Calculations on In4PAsSb2 [R3m] (at 0.5 GPa) with MACE-MPA-0+D3(BJ) (machine-learned potential) yield a volume of 30.5 Å3/atom.

Calculations on InAl2NP2 [Imm2] with r2SCAN yield an a of 3.771 angstrom, a lattice constant b of 11.07 angstrom, a length of lattice vector c of 5.259 angstrom, a mass per unit volume of 3.703 g/cm³ and a ⟨dNN⟩ of 2.099 angstrom.

Calculations on Hf2 Rh1 Ru1 [#225] with MS-PBEl yield a D(E) averaged from about 0.2 eV below to about 0.2 eV above EF of 0.755 states/eV per atom.

With MS2, we obtain for HgMgSe2 [Pmc21] (+2.4% biaxial strain in the (001) plane) a strain energy per atom of 7.774 meV atom⁻¹ and an average in-plane normal stress (+ tensile, − compressive) of 1.871 GPa.

With HISS, we obtain for Ta2 V1 [#139] a D(E) averaged from about 0.2 eV below to about 0.2 eV above EF of 1.100 states/eV per atom and an average Fermi velocity of 4.862 10⁵ m/s.

With BLYP, we obtain for Co2NiAl3 [P4/mmm] a D(E) averaged from about 0.4 eV below to about 0.4 eV above EF of 0.533 states/eV per atom.

Calculations on H1 S1 Y1 [#194] (biaxially strained by +1% in the (11-20) plane) with r2SCAN yield a computed smallest valence-to-conduction band gap at the same k-point of 2.476 eV.

With PBEsol, we obtain for MgGeN2 [R-3m] a volume of 9.5 Å3/atom.